Ti₃V₂Si₃ (P6₃/mcm), Mo dopant on a vanadium site (Mo_V), 1 out of 8 by DFT-LDA → density of states within about 0.4 eV of the Fermi level 0.686 states/eV per atom
ordered Hf₀.₂₅Zr₀.₇₅O₂ (Amm2), neutral O-site vacancy (VO) (site 1 of 6), periodic cell with 24 atoms by DFT (PBEsol) → largest shift of a host atom 0.145 Å
GeSiO4 (Pmn21), (100) surface, 8.4 Å film by HSE06@PBE → electron affinity 5.38 eV
AlB2-type YB2 (P6/mmm), neutral H interstitial, 24-atom cell, Y-rich by WC → formation energy -0.06 eV
ZrTiS4 (P21/m), (010) surface, 7.5 Å film by DFT (PBEsol) (remark: doubtful: it includes the strain energy of another functional's geometry) → surface energy 0.79 J/m2
YLuCl₆ (C2) by PBE+D3(BJ) → bulk modulus 12 GPa
MoSeTe (P6₃mc) by PBE+D3(BJ) → elastic constant C13 15.64 GPa, elastic constant C33 72.18 GPa, elastic constant C44 27.42 GPa, Poisson's ratio (Hill average) 0.191
MgCdSTe (P3m1), Ag dopant on a Cd site (AgCd), +1% biaxial strain in the (0001) plane (indexed on the ordered cell), 11.1% Ag doping by DFT (PBE) → lattice constant a 4.427 Å, lattice constant c 7.116 Å, mean distance from the doped site to its 4 nearest neighbours 2.706 Å, change in volume per atom 0.366 %
InGa₃Se₃S (P3m1) by HSE06@PBE → calculated widest gap near the Fermi level 1.410 eV, calculated gap between filled and empty levels 1.410 eV
hexagonal diamond Si (P63/mmc), (11-20) surface, 15.3 Å film, hydrogen-capped by DFT (PBE) → ionization potential 4.53 eV
GaAl₆ (C2/m), (1 0 0) surface, 4.7 Å thin film by DFT-LDA → work function 4.21 eV
Al₂AsBi (P3m1), neutral Al-site vacancy (VAl) (next to 1 As and 3 Bi), 36 atoms per supercell, pure elements as reference by MACE-MPA-0 (machine-learned potential) → formation energy 0.43 eV